Calculations on outward diffusion of O at the Si/Ti-terminated C54-TiSi2(131) surface (axes a < b < c, 1.4 O atoms/nm², from its most stable site 2.15 to 4.3 Å deep to that up to 2.15 Å deep) with RPBE on rescaled rev-vdW-DF2 geometries (remark: not checked against measurements; a lower route may have been missed; not the effective barrier, as the route passes a lower minimum that would trap the atom) yield an E_TS − E_IS without zero-point energy of 0.43 eV.
Calculations on outward diffusion of S at the ferromagnetic Co(0001) surface (sulfur at 2.1 atoms/nm², subsurface-to-surface, from the lowest-energy site 2.15–4.3 Å deep to the lowest-energy surface site) with BEEF-vdW on rescaled rev-vdW-DF2 geometries (remark: not checked against measurements; metastable, as a structure with a displaced host atom lies lower; the saddle leads to a state with a displaced host atom; not the effective barrier, as the route passes a lower minimum that would trap the atom) yield an E_TS − E_IS without zero-point energy of 0.13 eV.
Calculations on inward diffusion of O at the Pt(111) surface (the most weakly bound atom of an adsorbed layer of 14.8 O atoms/nm² (7 per cell), with the others left on the surface, from its most stable site on the surface to that up to 2.15 Å deep) with RPBE on rescaled rev-vdW-DF2 geometries (remark: not checked against measurements; metastable, as a structure with a displaced host atom lies over 1 eV lower; the saddle leads to a state with a displaced host atom; not the effective barrier, as the route passes a lower minimum that would trap the atom) yield an E_TS − E_IS without zero-point energy of 0.19 eV.
With BEEF-vdW on rescaled rev-vdW-DF2 geometries, we obtain for O out-diffusion at the Si-terminated tetragonal WSi2(112) surface (1.2 O atoms/nm², from the lowest-energy site at a depth of 2.15–4.3 Å to the lowest-energy site within 2.15 Å below the surface) (remark: not checked against measurements; not the effective barrier, as the route passes a lower minimum that would trap the atom) an E_TS − E_IS without zero-point energy of 0.29 eV.